| Formula | Case | Method | Remark | ΔE_VBM with respect to the wurtzite phase (aligned at anion sites) [eV] | Conduction band edge position relative to the wurtzite conduction band edge, aligned at the anions [eV] |
|---|---|---|---|---|---|
| rs-AlN with 8.33 cation% Ga and 8.33 cation% La | stress-free, one quasi-random Al40Ga4La4N48 cell | HSE06 on r²SCAN+rVV10 geometries | not checked against measurements | -0.06 | 0.12 |
| layered hexagonal Zn0.67Mg0.33O with Si donors on 2.08% of the cation sublattice and compensating metal-site vacancies on 2.08% of it, flat layers imposed | stress-free, one quasi-random Zn30Mg16SiO48 cell | HSE06 on r²SCAN+rVV10 geometries | not checked against measurements | -0.05 | 0.12 |
| layered hexagonal AlN (layers constrained to be planar) co-doped with 2.08% Ti on the cation sublattice and 2.08% C on the anion sublattice | stress-free, one quasi-random Al47TiCN47 cell | HSE06 on r²SCAN+rVV10 geometries | not checked against measurements | 1.01 | -0.31 |
| zinc blende Al0.75Sc0.25N with Mg on 8.33% of the cation sites and Ti on 8.33% of the cation sites | stress-free, one quasi-random Al28Sc12Ti4Mg4N48 cell | HSE06 on r²SCAN+rVV10 geometries | not checked against measurements | -0.03 | 0.04 |